r²SCAN+rVV10 on r²SCAN geometries run on monoclinic ZrO2 (-111) slab, initially bare and then modified by exchanging O for 2 F (3.0 per nm²), recoil ejection of Zr from the surface, Zr given momentum along the outward surface normal, 4 Zr-O and 3 Zr-F bonds to the rest of the surface, Δz = 1.76 Å below the highest atom, 1.33 nm² cell, 0 K (remark: not checked against measurements; the free atom's calculated spin isn't the real one's) finished: energy required to fully detach neutral Zr without re-optimisation of any atomic positions = 25.35 eV
r²SCAN+rVV10 on r²SCAN geometries run on Ge(111), with one Cl on each top Ge atom, recoil ejection of GeCl from the surface, kick along the outward normal to the group GeCl as a whole, which has 3 Ge-Ge bonds to the surface and whose Ge lies 2.16 Å below the highest atom, 1.25 nm² cell at 0 K (remark: the same calculation in r2SCAN missed its lab check on differences between elements' cohesive energies) finished: ΔE for removal of neutral GeCl to infinity (all atoms frozen) = 5.05 eV
RPBE on r²SCAN geometries run on H-capped Si0.5Ge0.5(100)-(2×1) surface (one H per dimer atom) in which 4.9 H per nm² have been exchanged for F, recoil ejection of F from the surface, topmost F, bonded to 1 surface Si atom, initial velocity along the outward normal, 1.22 nm² supercell, T = 0 K (remark: not checked against measurements) finished: energy required to fully detach neutral F without re-optimisation of any atomic positions = 6.38 eV
HSE06 on r²SCAN geometries run on 4H-SiC(0001), with one OH on each top Si atom, recoil ejection of C from the surface, kick along the outward normal to the C atom, which has 4 C-Si bonds to the surface and lies 2.67 Å below the highest atom, 0.98 nm² cell at 0 K (remark: not checked against measurements) finished: energy required to fully detach neutral C without re-optimisation of any atomic positions = 13.72 eV
RPBE on r²SCAN geometries run on rearranged form of fluorinated monoclinic HfO2(-111), with F, then modified (O replaced by 2 F: 0.8 per nm²), recoil ejection of HfF3 from the surface, 1.31 nm² cell, 0 K, initial velocity along the outward normal given to the whole HfF3 unit, which is anchored by 3 Hf-F bonds and whose Hf sits 1.07 Å below the top atom (remark: not checked against measurements) finished: ΔE for removal of neutral HfF3 to infinity (all atoms frozen) = 7.72 eV
r²SCAN+rVV10 on r²SCAN geometries run on reconstructed a-Al2O3 surface with OH, recoil ejection of H from the surface, topmost H, bonded to 1 surface O atom, initial velocity along the outward normal, 1.11 nm² supercell, T = 0 K (remark: not checked against measurements; a learned potential made the glass) finished: energy required to fully detach neutral H without re-optimisation of any atomic positions = 5.53 eV
RPBE on r²SCAN geometries run on fluorinated bixbyite Y2O3(111), with 9.3 F per nm², recoil ejection of O from the surface, momentum imparted along the outward normal to O lying 0.35 Å below the uppermost atom and held to the surface by 3 O-Y bonds, 1.94 nm² surface cell at 0 K (remark: not checked against measurements) finished: energy required to fully detach neutral O without re-optimisation of any atomic positions = 9.37 eV
RPBE on r²SCAN geometries run on Si(100)-(2×1):H surface (initially one H per dimer atom) with HF added at a coverage of 5.1 nm⁻², recoil ejection of SiF3 from the surface, center-of-mass impulse on SiF3 along the outward normal, with its Si atom 1.48 Å below the highest atom and 1 Si-Si bond to the substrate, cell area 1.18 nm², T = 0 K (remark: the same calculation in r2SCAN missed its lab check on differences between elements' cohesive energies) finished: ΔE for removal of neutral SiF3 to infinity (all atoms frozen) = 2.82 eV
r²SCAN+rVV10 on r²SCAN geometries run on GaN(10-10) terminated by one F per surface Ga atom and one H per surface N atom, recoil ejection of GaF from the surface, 0.99 nm² cell, 0 K, initial velocity along the outward normal given to the whole GaF unit, which is anchored by 3 Ga-N bonds and whose Ga sits 1.60 Å below the top atom (remark: not checked against measurements) finished: ΔE for removal of neutral GaF to infinity (all atoms frozen) = 7.05 eV
r²SCAN+rVV10 on r²SCAN geometries run on initially adsorbate-free Al(110) slab with Br added at an areal density of 1.1 nm⁻², recoil ejection of AlBr from the surface, AlBr with 7 Al-Al bonds to the surface given a translational kick straight out along the normal, its Al starting 2.32 Å under the highest atom, in a 0.90 nm² cell at 0 K (remark: the same calculation in r2SCAN missed its lab check on differences between elements' cohesive energies) finished: ΔE for removal of neutral AlBr to infinity (all atoms frozen) = 2.70 eV
r2SCAN run on initially adsorbate-free W(110) slab with H added at an areal density of 21.2 nm⁻², recoil ejection of H from the surface, outermost H atom with 2 H-W bonds to the surface, recoil along the outward surface normal, 0.85 nm² cell, 0 K (remark: this method missed its lab check on differences between elements' cohesive energies) finished: energy required to fully detach neutral H without re-optimisation of any atomic positions = 2.88 eV
RPBE on r²SCAN geometries run on fluorinated In2O3(111) (bixbyite) with 3.4 μ-F per nm², recoil ejection of O from the surface, O recoil at polar 50° from the outward normal, random open azimuth, O 0.63 Å below the topmost atom with 3 bonds to surface In atoms, 1.78 nm² slab cell, 0 K (remark: not checked against measurements) finished: energy required to fully detach neutral O without re-optimisation of any atomic positions = 5.55 eV
r2SCAN run on (101) face of α-cristobalite SiO2 functionalized with 4.9 Si–H per nm², recoil ejection of Si from the surface, momentum imparted along the outward normal to Si lying 2.36 Å below the uppermost atom and held to the surface by 4 Si-O bonds, 1.63 nm² surface cell at 0 K (remark: not checked against measurements) finished: energy required to fully detach neutral Si without re-optimisation of any atomic positions = 21.51 eV
r²SCAN+rVV10 on r²SCAN geometries run on initially bare diamond(100), with symmetric dimers (2×1), then modified (added F: 7.9 per nm²), recoil ejection of F from the surface, topmost F, bonded to 1 surface C atom, initial velocity along the outward normal, 1.01 nm² supercell, T = 0 K (remark: the same calculation in r2SCAN missed its lab check on differences between elements' cohesive energies) finished: energy required to fully detach neutral F without re-optimisation of any atomic positions = 5.10 eV
PBEsol on r²SCAN geometries run on initially adsorbate-free Cu(110) slab with Cl added at an areal density of 11.2 nm⁻², recoil ejection of Cu from the surface, kick along the outward normal to Cu, 3 Cu-Cu and 3 Cu-Cl bonds to the surface, 0.84 Å below the highest atom, 0.72 nm² cell at 0 K (remark: the same calculation in r2SCAN missed its lab check on differences between elements' cohesive energies) finished: energy required to fully detach neutral Cu without re-optimisation of any atomic positions = 5.24 eV